{"formula": "monoclinic Ag2SiS3 (001) on an orthorhombic Si2N2O (010) substrate", "xc": "r2SCAN+rVV10", "ideal work of separation (W_sep) [J m-2]": 1.12, "d_min (film–substrate) [Å]": 2.26, "interface dipole Δ [eV]": -1.29}
{"formula": "P63/mmc RhTe(10-10) on P63/mmc Ru(0001)", "xc": "r2SCAN+rVV10", "ideal work of separation (W_sep) [J m-2]": 2.49, "d_min (film–substrate) [Å]": 2.53, "CPD [eV]": -0.348}